Simulation summary

Tm2Co6Ge3 [#189] / DFT-PBE / enthalpy of formation -0.34 eV/atom